r2SCAN+rVV10 run on AlN(0001) with 75% of the surface Al atoms terminated by NH2 and 25% by NH3, after replacement of 3.0 NH2/nm² with Br, 1.00 nm² cell (remark: a rebuilt layer, which a real surface needn't reach; the polar slab has an unscreened field) finished: mean Bader charge of added Br bonded to 1 Al = -0.80 e, average Br-Al distance for added Br with 1 bonded Al neighbors = 2.362 Å